* monoclinic VSn2S2Se4 (Cm, monoclinic), +2.25% biaxial strain parallel to (001): PBE+D3(BJ) longest V bond length in the first coordination shell 2.584 Å, strain along the (001) plane normal -2.759 %
* orthorhombic VNbO4 (Cmmm, orthorhombic): DFT-PBEsol longest V bond length in the first coordination shell 1.973 Å
* monoclinic ordered Hf0.5Ti0.5VO4 (P2, monoclinic), +1.6% biaxial strain parallel to (001): DFT-PBE longest V bond length in the first coordination shell 2.031 Å, strain along the (001) plane normal -1.890 %
* orthorhombic V12AlSn3 (Pmmm, orthorhombic): DFT (r2SCAN) longest V bond length in the first coordination shell 3.069 Å
* monoclinic TiV3O8 (Cm, monoclinic), -3.6% biaxial strain parallel to (001): DFT (r2SCAN) longest V bond length in the first coordination shell 2.072 Å, strain along the (001) plane normal 4.611 %
* monoclinic TaVS5 (P2/m, monoclinic), at 2 GPa: DFT-PBEsol longest V bond length in the first coordination shell 2.632 Å, volumetric strain -3.819 %
* orthorhombic ordered Nb0.5Ta0.5VSi2 (Pmmm, orthorhombic), at 8 GPa: DFT-PBEsol longest V bond length in the first coordination shell 2.916 Å, volumetric strain -4.047 %
* orthorhombic Ti3Nb2VN6 (Amm2, orthorhombic): DFT (r2SCAN) longest V bond length in the first coordination shell 2.106 Å
* monoclinic TaVO5 (Pm, monoclinic), at 5 GPa: DFT-PBE longest V bond length in the first coordination shell 1.669 Å, volumetric strain -6.025 %
* orthorhombic TiVSi2 (Pmmm, orthorhombic): DFT (r2SCAN) longest V bond length in the first coordination shell 2.815 Å
* orthorhombic V2NbTa2C5 (Immm, orthorhombic): DFT-PBE longest V bond length in the first coordination shell 2.192 Å
* orthorhombic HfVO4 (Cmmm, orthorhombic): DFT-PBEsol longest V bond length in the first coordination shell 1.961 Å